Calculated properties

Within B3LYP-D4/C-PCM with no outer waters, the water-solvated [BiCl3(H2O)3] complex (octahedrally coordinated, singlet spin state) is found to have a largest harmonic wavenumber of 3824 cm⁻¹.